DFT results

We ran HSE on a (100) slab of tetragonal CuGaSi2Sr (space group I-4m2, No. 119) (4.3-Å-thick slab) (remark: doubtful) and found that its density of states within about 0.2 eV of the Fermi level is 0.473 states/eV per atom.